We ran DFT (r2SCAN) on Zr4Au2In5 [P2/m] and found that its average Zr Bader charge is 1.22 e, its average Au Bader charge is -1.23 e and its average In Bader charge is -0.49 e.
When BaAl2As2O7 [R32] is calculated with DFT (r2SCAN), the average Ba Bader charge is 1.71 e, the average Al Bader charge is 2.57 e, the average As Bader charge is 1.77 e and the average O Bader charge is -1.48 e.
When cubic CsO3U [No. 221] is calculated with r2SCAN+U, the average Cs Bader charge is 0.82 e, the average U Bader charge is 2.83 e and the average O Bader charge is -1.22 e.
We ran r2SCAN+rVV10 on triclinic C16H22CuN4O10 [No. 2] and found that its average N Bader charge is -1.35 e, its average H Bader charge is 0.31 e, its average Cu Bader charge is 1.28 e, its average C Bader charge is 0.62 e and its average O Bader charge is -1.25 e.
We ran r2SCAN+rVV10 on orthorhombic BiIn2 [No. 63] and found that its average In Bader charge is 0.15 e and its average Bi Bader charge is -0.30 e.
We ran r2SCAN+rVV10 on triclinic C8H8Ag2CoN6O11 [No. 2] and found that its average Ag Bader charge is 0.67 e, its average Co Bader charge is 1.44 e, its average C Bader charge is 1.11 e, its average O Bader charge is -1.25 e, its average N Bader charge is -0.53 e and its average H Bader charge is 0.65 e.
We ran DFT (r2SCAN) on Yb2Ru3RhSi4 [P-4m2] and found that its average Yb Bader charge is 1.55 e, its average Ru Bader charge is -1.08 e, its average Rh Bader charge is -1.13 e and its average Si Bader charge is 0.32 e.
We ran r2SCAN+rVV10 on tetragonal ordered NaI0.2Cl0.8 [No. 87] and found that its average Na Bader charge is 0.88 e, its average I Bader charge is -0.82 e and its average Cl Bader charge is -0.89 e.
When orthorhombic La2NiRu [No. 38] is calculated with DFT (r2SCAN), the average La Bader charge is 1.15 e, the average Ni Bader charge is -0.98 e and the average Ru Bader charge is -1.32 e.
We ran r2SCAN+rVV10 on triclinic Hg3I4In4 [No. 2] and found that its average Hg Bader charge is -0.04 e, its average In Bader charge is 0.61 e and its average I Bader charge is -0.57 e.
When tetragonal CuHf4P [No. 124] is calculated with DFT (r2SCAN), the average Hf Bader charge is 0.77 e, the average Cu Bader charge is -1.42 e and the average P Bader charge is -1.65 e.
We ran DFT (r2SCAN) on monoclinic Al6Pd5Zn [No. 10] and found that its average Pd Bader charge is -1.94 e, its average Zn Bader charge is -0.64 e and its average Al Bader charge is 1.72 e.
We ran r2SCAN+rVV10 on monoclinic GeO3Sn [No. 14] and found that its average Sn Bader charge is 1.46 e, its average Ge Bader charge is 2.44 e and its average O Bader charge is -1.30 e.
When triclinic LaN3V [No. 1] is calculated with DFT (r2SCAN), the average La Bader charge is 1.99 e, the average V Bader charge is 1.85 e and the average N Bader charge is -1.28 e.
When monoclinic K2NpS6Sc2 [No. 12] is calculated with r2SCAN+rVV10, the average K Bader charge is 0.82 e, the average Sc Bader charge is 1.88 e, the average Np Bader charge is 2.04 e and the average S Bader charge is -1.24 e.
We ran r2SCAN+U+rVV10 on orthorhombic chromium oxybromide [No. 59] and found that its average Cr Bader charge is 1.74 e, its average O Bader charge is -1.24 e and its average Br Bader charge is -0.51 e.